Ca6SnO8 (Fm-3m), at 1.5 GPa by TPSSh -> calculated Eg (direct) 4.515 eV
PbTi2O5 (C2), on the lattice of BaTi2O5 by DFT-PBEsol -> calculated energy gap 2.22 eV
Li2MgPbSe3S (P1) by DFT (r2SCAN) -> calculated energy gap 1.37 eV
NaMoTl2F6 (Fm-3m), -1% equibiaxial strain in (111) by DFT (LDA) -> maximum local spin moment 2.517 μ_B
KAgTl2O2 (Cm) by hybrid DFT (HSE06) (remark: without LO-TO splitting) -> highest optical phonon frequency at Γ 372 cm^-1
Ca4N2HI (R-3m) by DFT-PBEsol -> V/N 18.7 Å³ per atom
Cs2CaCd2Se4 (C2/m), -2% equibiaxial strain in (010) by PET-OMAD-S (machine-learned potential) -> E_strain 3.604 meV atom⁻¹, average in-plane stress (σxx + σyy)/2 (tensile > 0) -0.954 GPa
AuSn2In (I-4m2), same cell size and shape as AuAg2In by LAK (remark: doubtful) -> average Fermi velocity 13.06 10⁵ m/s
LiCN (R3m) by DFT-PBEsol -> maximum phonon frequency at Γ (simulation cell) 2132 cm^-1
NiPtSn2 (P-3m1) by r2SCAN-L -> V/N 19.0 Å³ per atom
CaCdZnTe2Se (C2) by HISS -> calculated energy gap 2.32 eV
Fr2TlGaCl6 (Fm-3m) by PBEsol+SOC -> average electron effective mass 0.37 m₀
Sn3NO4F3 (R3) by SevenNet-l3i5 (machine-learned potential) -> stiffness matrix element C44 3.94 GPa, polycrystalline Poisson's ratio ν (Hill average) 0.364, longitudinal wave speed cL in a polycrystal 1.874 km/s, transverse elastic wave velocity in the polycrystal 0.866 km/s, elastic Debye temperature θD 109.6 K
Sn4Pb (I4/m) by HSEsol (remark: doubtful) -> D(E) averaged from about 0.4 eV below to about 0.4 eV above EF 0.400 states/eV per atom
LaZnSi (P4/nmm) by revTPSS -> D(E) averaged from about 0.2 eV below to about 0.2 eV above EF 0.901 states/eV per atom
BaCaAu2 (P4/mmm) by LAK (remark: doubtful) -> average Fermi velocity 4.743 10⁵ m/s
AgAsSnS4 (Imma) by DFT-PBEsol (remark: doubtful: the gap is so narrow that the bands may be inverted) -> average electron effective mass 0.45 m₀
Y2InBiO7 (Ama2) by SevenNet-0 (machine-learned potential) -> enthalpy of formation -2.27 eV per atom
rutile VO2 (P42/mnm), -0.75% equibiaxial strain in (110) by DFT-PBEsol (remark: without LO-TO splitting) -> highest optical phonon frequency at Γ 713 cm^-1; vs expt.: unstrained VO2 (low-temperature phase, P21/c): highest zone-centre phonon = 710 cm⁻¹ (infrared-active, E perpendicular to a_m, infrared spectroscopy)
Mg5ZnSe2Te4 (P3m1) by r2SCAN0 -> calculated Eg (direct) 3.407 eV
Li2MgZnSb2 (P-4m2) by DFT-PBEsol (remark: without LO-TO splitting) -> highest optical phonon frequency at Γ 351 cm^-1
Cu2GeSTe2 (Imm2), -1.5% strain applied along the [001] axis by DFT (r2SCAN) (remark: without LO-TO splitting) -> highest optical phonon frequency at Γ 285 cm^-1
TlSiS3 (P-31m), +1% equibiaxial strain in (0001) by rVV10 -> lowest zone-center optical phonon frequency (negative if imaginary) 23.23 cm^-1
Ga3NAs2 (P3m1) by DFT (LDA) -> D(E) averaged from about 0.2 eV below to about 0.2 eV above EF 0.101 states/eV per atom
SrPdPt2O6 (Cmmm), +1.5% biaxial strain in the (100) plane by DFT (r2SCAN) (remark: doubtful: the gap is so narrow that the bands may be crossed or inverted) -> calculated Eg (direct) 0.222 eV
Ta5VPd4 (Cmmm) by PET-MAD-S 1.6 (machine-learned potential) -> incompressibility 178 GPa
Mg2PtAuSb2 (P-4m2) by PET-OMAD-S (machine-learned potential) -> transverse elastic wave velocity in the polycrystal 2.005 km/s, elastic Debye temperature θD 240.4 K
SiGeO4 (P1), ε_biax = +1% in the (100) plane, all other strains zero by rigid-ion Morse (force field) (remark: doubtful) -> E_strain 1.235 meV atom⁻¹, average in-plane stress (σxx + σyy)/2 (tensile > 0) 1.424 GPa
ZrTiO4 (C2), ε_biax = +3% in the (001) plane, all other strains zero by PET-MAD-S 1.6 (machine-learned potential) -> E_strain 23.11 meV atom⁻¹, average in-plane stress (σxx + σyy)/2 (tensile > 0) 8.649 GPa
LuScCF2 (C2/m) by r2SCAN+D3(BJ) -> crystallographic density Dx 6.521 g/cc, mean distance to the closest neighbouring atom 2.241 Å, lattice parameter along the a axis 14.27 Å, cell length b 3.359 Å, lattice constant c 5.801 Å, conventional unit-cell parameter β 98.45 °
TiWRhAl3 (Amm2) by GAM -> D(E) averaged from about 0.2 eV below to about 0.2 eV above EF 0.622 states/eV per atom
K5PS (P4/mmm) by DFT-PBEsol -> lowest zone-center optical phonon frequency (negative if imaginary) 49.88 cm^-1